DFT results

At the DD-RSH-CAM with spin-orbit coupling level, orthorhombic Cs₂TeS₂ (space group Cmc2₁) shows a calculated excess of the least direct gap over the band gap by DD-RSH-CAM of 0.03 eV. At the DD-RSH-CAM with spin-orbit coupling level, trigonal lithium thorium arsenide Li₂ThAs₂ (space group P-3m1) shows a calculated excess of the least direct gap over the band gap by DD-RSH-CAM of 0.30 eV. At the DD-RSH-CAM with spin-orbit coupling level, monoclinic Cu₂Ga₂Se₃S (space group C2) shows a calculated excess of the least direct gap over the band gap by DD-RSH-CAM of 0.00 eV. According to DD-RSH-CAM with spin-orbit coupling, orthorhombic caesium hydride (CsH) (space group Cmcm) has a calculated excess of the least direct gap over the band gap by DD-RSH-CAM of 0.10 eV. According to DD-RSH-CAM with spin-orbit coupling, tetragonal lithium silver iodide LiAgI₂ (space group I-42d) has a calculated excess of the least direct gap over the band gap by DD-RSH-CAM of 0.00 eV. At the DD-RSH-CAM with spin-orbit coupling level, cotunnite-type PbBr2 (space group Pnma) shows a calculated excess of the least direct gap over the band gap by DD-RSH-CAM of 0.09 eV. According to DD-RSH-CAM with spin-orbit coupling, cubic hafnium oxysulfide (HfOS) (space group P2₁3) has a calculated excess of the least direct gap over the band gap by DD-RSH-CAM of 0.81 eV. According to DD-RSH-CAM with spin-orbit coupling, cubic lithium thallium gallium fluoride LiTl₂GaF₆ (space group Fm-3m) has a calculated excess of the least direct gap over the band gap by DD-RSH-CAM of 0.00 eV. According to DD-RSH-CAM with spin-orbit coupling, orthorhombic cesium sodium aluminum arsenide Cs₂NaAlAs₂ (space group Ibam) has a calculated excess of the least direct gap over the band gap by DD-RSH-CAM of 0.14 eV. At the DD-RSH-CAM with spin-orbit coupling level, tetragonal zinc carbodiimide (ZnCN₂) (space group I-4m2) shows a calculated excess of the least direct gap over the band gap by DD-RSH-CAM of 0.63 eV. At the DD-RSH-CAM with spin-orbit coupling level, tetragonal magnesium indium telluride (MgIn₂Te₄) (space group I-4) shows a calculated excess of the least direct gap over the band gap by DD-RSH-CAM of 0.00 eV. According to DD-RSH-CAM with spin-orbit coupling, trigonal K₂Ga₂As₂O₇ (space group P-3m1) has a calculated excess of the least direct gap over the band gap by DD-RSH-CAM of 0.16 eV. According to DD-RSH-CAM with spin-orbit coupling, hexagonal cesium magnesium antimonide CsMgSb (space group P6₃/mmc) has a calculated excess of the least direct gap over the band gap by DD-RSH-CAM of 0.00 eV. At the DD-RSH-CAM level, orthorhombic LiHCl₂ (space group Pmn2₁) shows a calculated excess of the least direct gap over the band gap by DD-RSH-CAM of 0.00 eV. According to DD-RSH-CAM with spin-orbit coupling, NaLiAs2Se4 (space group Pc) has a calculated excess of the least direct gap over the band gap by DD-RSH-CAM of 0.04 eV. According to DD-RSH-CAM with spin-orbit coupling, monoclinic NH₄SnF₃ (space group Cm) has a calculated excess of the least direct gap over the band gap by DD-RSH-CAM of 0.92 eV. At the DD-RSH-CAM with spin-orbit coupling level, hexagonal yttrium trichloride (YCl₃) (space group P6₃/m) shows a calculated excess of the least direct gap over the band gap by DD-RSH-CAM of 0.00 eV. According to DD-RSH-CAM with spin-orbit coupling, orthorhombic LiGaTeCl₂ (space group Pmn2₁) has a calculated excess of the least direct gap over the band gap by DD-RSH-CAM of 0.16 eV. At the DD-RSH-CAM with spin-orbit coupling level, monoclinic KBi₃O₄I₂ (space group Cm) shows a calculated excess of the least direct gap over the band gap by DD-RSH-CAM of 0.05 eV. At the DD-RSH-CAM with spin-orbit coupling level, orthorhombic AlSeCl (space group Pnma) shows a calculated excess of the least direct gap over the band gap by DD-RSH-CAM of 0.06 eV. At the DD-RSH-CAM with spin-orbit coupling level, rhombohedral rubidium sodium titanium sulfide RbNa₃TiS₄ (space group R3m) shows a calculated excess of the least direct gap over the band gap by DD-RSH-CAM of 0.15 eV. At the DD-RSH-CAM level, rhombohedral rubidium samarium selenide RbSmSe₂ (space group R-3m) (remark: 4f levels left out) shows a calculated excess of the least direct gap over the band gap by DD-RSH-CAM of 0.72 eV. According to DD-RSH-CAM with spin-orbit coupling, wurtz-stannite Li₂CdSiS₄ has a calculated excess of the least direct gap over the band gap by DD-RSH-CAM of 0.03 eV. According to DD-RSH-CAM with spin-orbit coupling, orthorhombic lithium calcium copper phosphide LiCa₂CuP₂ (space group Pnma) has a calculated excess of the least direct gap over the band gap by DD-RSH-CAM of 0.05 eV.